Formula  Case  Functional  Remark  Shortest Zn-Ti distance from the solute [Å]  Shortest Zn-Ru distance from the solute [Å]  Bader charge of the Zn solute [e]  Hirshfeld magnetic moment of the Zn solute [μB]  Voronoi volume of the Zn solute [Å³]
Zn at the Ru/TiN coincidence phase boundary, (0001) plane of Ru against the Ti-terminated (111) plane of TiN  most energetically favourable site, 1 impurity atom per 1.01 nm², cell matching 16:13, misorientation 13.9°, strain on TiN 0.3%/0.3%  r2SCAN meta-GGA  an idealized interface, with no sites tried inside the TiN  2.51  2.54  0.03  0.00  14.3